DFT results

r2SCAN predicts that V3SiC (110) [Cmcm, orthorhombic] (film thickness 11.5 Å) has a surface energy of 3.1 J/m².
PET-MAD-S 1.6 (machine-learned potential) predicts that MgYCu [P-62m, hexagonal] has a volume of 21 Å³ per atom.
r2SCAN+D3(BJ)-ATM predicts that zinc orthovanadate [R-3m, rhombohedral] has a mean electronic relative permittivity of 4.448, a long-wavelength refractive index (mean over directions) of 2.109 and a birefringence (extraordinary less ordinary index) of 0.044.
PBEsol gives manganese monogermanide (10-10) [P6/mmm, hexagonal] (film thickness 15.9 Å) a surface energy of 1.6 J/m².